DFT results

compound; space group; method; volume per atom [Å³/atom]
C13H14O5; P2_1; r2SCAN+rVV10; 8.5
intermetallic CaIrGa4; Cmcm; r2SCAN meta-GGA; 18.3